Simulation summary

When Cs2Na2ZnAs2 (#166) is calculated with r²SCAN+rVV10, the formation enthalpy is -0.50 eV per atom.

When Ba4PtI3 (#13) is calculated with r²SCAN+rVV10, the formation enthalpy is -1.44 eV per atom.

When CoMnSc2O6 (P21/c) is calculated with r²SCAN+U, the formation enthalpy is -2.78 eV per atom.

We ran r²SCAN+rVV10 on KCrP2SeS6 (#5) and found that its formation enthalpy is -0.69 eV per atom.